DFT results

We ran an independent-particle absorption spectrum (r²SCAN, shifted to HSE06's gap) on K2S2O7 (C2) and found that its ε_∞ (IPA) is 2.26, its constringence is 80.1, its polarization-dependent absorption edge shift is 0.33 eV and its calculated absorption onset offset E_onset − E_g is 1.24 eV.

We ran r²SCAN on thallium aluminum titanium oxide (TlAlTiO₄) (Imm2) and found that its mass density is 4.78 g/cm³, its formation energy with respect to competing phases is 48 meV per atom and its atomisation energy per atom is 5.84 eV atom⁻¹.

When La₃O₂NSe (R3m) is calculated with r²SCAN (remark: without LO-TO splitting), the highest-frequency Γ mode without LO–TO splitting is 463 cm⁻¹.

When Th6Si5Te3 (R-3m) is calculated with r²SCAN, from the Fermi surface, the average plasma frequency is 3.91 eV.

We ran r²SCAN on MgLa₂GeO₆ (R3̄) and found that its m_h* along the heaviest direction is 2.54 m0, its energy separation to the next band at the valence band maximum is 0.31 eV, its minimum interband spacing to the next-higher band over near-edge electron states is 0.00 eV and its minimum VB1–VB2 splitting over states near the VBM is 0.13 eV.

We ran r²SCAN on sodium strontium arsenide (NaSrAs) (Pnma) and found that its ion-clamped dielectric constant is 7.27.

We ran r²SCAN on Rb₃OCl (Cmcm) and found that its net magnetic moment μ is 0.0 Bohr magnetons per atom.

We ran r²SCAN+rVV10 on LuGe3 (Cmcm) and found that its mass density is 8.44 g/cm³, its formation energy with respect to competing phases is 28 meV per atom, its atomisation energy per atom is 4.63 eV atom⁻¹ and its D(E_F) is 0.27 per eV per atom.

When PaRhPb (F-43m) is calculated with r²SCAN, the calculated E_g (direct) is 0.48 eV.

We ran r²SCAN on ordered PtIn₁.₅Al₀.₅ (Pn3̄m) and found that its net magnetic moment μ is 0.0 Bohr magnetons per atom.

We ran r²SCAN on PmRu2CP (Cmcm) and found that its volume is 15 Å³/atom.

When Sc₂CBr (P6₃/mmc) is calculated with r²SCAN, the formation enthalpy is -1.2 eV atom⁻¹.

When yttrium ruthenium silicide (YRu₂Si₂) (I4/mmm) is calculated with a learned potential, quasi-harmonic to first order, on a structure that the potential relaxed and DFT didn't, the orientationally averaged coefficient of linear thermal expansion α at 300 K from a machine-learned interatomic potential is 6.8 ppm/°C, the average linear CTE (300–1000 K, MLIP) is 7.4 ppm/°C, the MLIP-predicted mode-averaged Gruneisen parameter at T = 300 K is 1.47, the (∂P/∂T)_V at 300 K from a machine-learned interatomic potential is 3.26 MPa/K, the lattice thermal expansion coefficient (1/a)(da/dT) at 300 K with an ML potential is 5.1 ppm/°C and the b-axis CTE at 300 K (ML potential) is 5.1 ppm/°C.

When CdGeN₂ (P4₁2₁2) is calculated with r²SCAN, the formation enthalpy is -0.1 eV atom⁻¹.

We ran r²SCAN+rVV10 on C₅H₄ (C2/m) and found that its mass density is 2.05 g/cm³, its formation energy with respect to competing phases is 69 meV per atom and its atomisation energy per atom is 5.39 eV atom⁻¹.

When ordered Ga₂Ge₀.₅Si₀.₅S₂ (R3m) is calculated with r²SCAN+rVV10, averaged at 300 K, the average effective mass of holes is 0.41 m0.